Computed values

With DFT (PBEsol), we obtain for cerium tin sulfide (CeSnS4) (space group #123) (remark: doubtful: the cell and its end members may not have kept one structure) an alloy formation enthalpy from the Fm-3m parent compounds CeS2 and SnS2 of 8.027 meV/atom.